Calculated properties

Within DFT (r2SCAN), a Ga dangling bond (backed by two As and one O) with added F near the interface of Al2O3 on Ga-terminated GaAs(001) (0.5 Å into the GaAs from interface 2, the lower cation-terminated (001) face of GaAs against Al2O3) (remark: one site in one model; shallow levels aren't counted; a lower structure may be missing) is found to have a stable charge across the gap of GaAs of 0.00 e.